Simulation summary

Si on Hf's site near the interface of monoclinic HfO2(001) on amorphous SiO2 (3.9 Å into the monoclinic HfO2 from interface 1, at a site bonded to 7 O) was studied in DFT-HSE06 (remark: one site in one model; a metastable level; this method missed its lab check), where its ε_opt(-1→-2) above the m-HfO₂ VBM equals 6.09 eV, its Franck-Condon shift in the final state of the -1 → -2 charge transition equals 1.23 eV, its ε_opt(-2→-1) above the m-HfO₂ VBM equals 3.26 eV, its Franck-Condon shift in the final state of the -2 → -1 charge transition equals 1.60 eV and its mass-weighted structural difference between the equilibrium geometries in charge states -1 and -2 equals 4.7 amu^½ Å.